At the RPBE//r2SCAN+rVV10 level, the reaction In* + 3 F* + 3 H2O(g) → In vacancy + In(OH)3(g) + 3 HF(g) at a top In atom (originally bonded to 6 F) on InF3(01-12) surface (1.17 nm² cell) (remark: r2SCAN+rVV10 missed its lab check on which materials etch) shows an overall reaction energy per atom removed of 4.23 eV.

At the DD-PBE0 on HSE06 geometries level, a complex of Ge at the Al position and Ti at the Al position (Ge_{Al}–Ti_{Al}) in wurtzite AlN (No. 186) (charge -1, spin 1/2, about Cs symmetry, nucleus: Al with 4 N at 1.88 to 1.90 Å, 3.05 Å from the atom with the most spin, mean of 2 alike) shows a ²⁷Al CQ of 2.33 MHz and a net spin within the atom's Voronoi cell of 0.007 electrons.

According to PBEsol on r2SCAN+rVV10 geometries, a free-standing (100)-oriented film of polar orthorhombic HfO2 (Pmn21, 8 cation layers thick) (indexed on a 3.4 × 5.1 × 3.8 Å cell, with 2 H2O taken up on each face per 39 Å² cell) (remark: the same calculation in r2SCAN+rVV10 missed its lab check) has a specific surface energy (mean of both faces, relative to the crystal and free H2O at 0 K) of 0.28 J m⁻² and an adsorption energy per H2O relative to the bare film (negative if favorable) of -1.888 eV.

At the r2SCAN+rVV10 level, Sn/Mg(0001) (single adatom) (remark: this method missed its lab check on metal adatoms) shows an adsorption energy relative to the free atom (negative = bound) of -2.952 eV.